First-principles data

We ran r²SCAN on orthorhombic Pd2 Y1 Zn10 (Fmmm) and found that its E_f is -0.3 eV per atom. We ran r²SCAN on rhombohedral Ce1 Dy3 Na4 S8 (R-3m) and found that its E_f is -2.1 eV per atom.